Relaxed structures from a DFT study of the gas-phase protolysis Ru(CH3)Cp(CO)2 + HI → Ru(CH3)I(CO)2 + CpH

They can include metastable forms and fragments. Learned potentials proposed many of the starting structures.

A free molecule (3 C, 3 H, 1 I, 2 O and 1 Ru atoms, singlet), relaxed in ωB97X-D3(BJ):
10
pbc="F F F"
Ru 0.57 -0.024 0.82
C -1.124 -0.516 -0.215
H -1.007 -1.533 -0.615
H -1.91 -0.526 0.563
H -1.424 0.168 -1.02
C 0.118 1.782 0.577
O -0.162 2.879 0.424
C 1.56 0.031 -0.692
O 2.157 0.029 -1.668
I 1.222 -2.289 1.826

The products' complex (8 C, 9 H, 1 I, 2 O and 1 Ru atoms, singlet), relaxed in ωB97X-D3(BJ):
21
pbc="F F F"
Ru 0.393 -0.446 -0.288
C 0.514 -1.458 1.631
H 0.92 -0.79 2.402
H 1.17 -2.34 1.582
H -0.478 -1.805 1.954
C -1.586 0.558 -0.74
H -2.387 0.05 -1.279
C -1.369 0.417 0.641
H -1.938 -0.197 1.338
C -0.203 1.22 0.971
H 0.252 1.31 1.956
C 0.236 1.813 -0.224
H 1.115 2.456 -0.292
C -0.918 1.839 -1.216
H -1.569 2.724 -1.064
C -0.013 -2.237 -0.837
O -0.302 -3.294 -1.14
C 2.296 -0.647 -0.153
O 3.424 -0.727 -0.036
I 1.048 -0.26 -2.943
H -0.603 1.813 -2.264
